Computed values

[r²SCAN+rVV10] (0001)-oriented α-Al₂O₃ with its surface hydroxylated to 15.3 bridging OH per nm², O atom (in C9H21O3Ti; bonded to C and Ti; accepting an H bond from O; one of 3 alike) of the adsorbed product of the step O-H* + Ti(OiPr)4 → O-Ti(OiPr)3* + iPrOH, adsorbed at a surface density of 0.73 × 10¹⁴ per cm² (remark: the product may have lower forms): O-C bond distance = 1.41 Å, O-Ti bond distance = 1.87 Å, H···A contact length of the accepted hydrogen bond (D = O) = 1.72 Å, height h above the top non-H atom of the adsorbate-free slab = 2.2 Å